DFT results

formula, space group, method, formation energy [eV atom⁻¹], measured
CaZrN₂, No. 166, r²SCAN, -1.8, -
CaHf₂₃N₁₂, No. 25, PBEsol, -1.3, -
Ta₃C, No. 12, r²SCAN, -0.4, -
La₅Ru₁₉As₁₂, No. 189, r²SCAN, -0.6, -
Ca14CdZnO16, P4/mmm, HSE06, -2.8, -
Tb₅NiS₄, No. 12, r²SCAN, -1.9, -
Ca₂P₂S₆, No. 14, r²SCAN, -1.2, -
ZrTi₃N₄, No. 65, PBEsol, -1.9, -
HgGa₂O₄, No. 227, r²SCAN, -1.6, -
Zr₂Ti₂N₃, No. 12, r²SCAN, -1.8, -
La₈Sc₇IrO₂₄, No. 2, HSE06, -3.5, -
scheelite-type AgTcO4, I41/a, r2SCAN+rVV10, -1.2, -
Y4Co4Ga, C2/m, r2SCAN+rVV10, -0.2, -
ZrTiO₄, No. 13, HSE06, -3.4, ZrTiO4 (Pbcn): formation enthalpy = -2024.1 kJ/mol (298 K)
Zn₂Sn₂AsP₃, No. 5, HSE06, -0.3, -
Mg₂ZnS₃, No. 36, r²SCAN, -1.4, -